Calculated properties

formula	case	method	remark	Pd 3d5/2 binding energy (referenced to the Fermi level, calibrated to one measured line) [eV]	XPS chemical shift of Pd 3d5/2 from the substrate component [eV]
clean Pd(111)	surface Pd atom (bonded to 9 Pd, and to F of the adsorbate; level with the adsorbate-free surface's top heavy atom; one of 8 alike) beside reacted ClF3 (split into Cl (on Pd) and 3 × F (on Pd)), coverage 0.95 per nm²	RPBE ΔSCF on r²SCAN+rVV10 geometries	its lab check passed, but had no case like this; other products may be lower	334.82	-0.27